Calculated properties

At the r2SCAN+U+rVV10 level, CoTa2O7 [Pnma] shows a highest magnetic moment on any atom of 2.89 μ_B, a saturation magnetization of 0.00 T and a FM stabilisation energy against the most favourable competing order of -314 meV per magnetic atom.